First-principles data

## Ti7CN6 (space group R-3m, no. 166), under uniaxial strain of -1.2% in the [1-100] direction
PET-MAD-S 1.6 (machine-learned potential) results
average volume per atom: 9.6 Å3/atom

## Ga2SbAs (space group P3m1)
PBEsol+D3 results
remark: doubtful: it includes the strain energy of another functional's geometry
heat of formation: -0.18 eV atom⁻¹

## RbKAl2F8 (space group Cmmm, no. 65)
SevenNet-0 (machine-learned potential) results
average volume per atom: 14.1 Å3/atom

## HfCoNiSi2 (space group I-4m2), -0.75% biaxial strain in the (100) plane
PBEsol results
total magnetic moment per atom: 0.08 Bohr magnetons per atom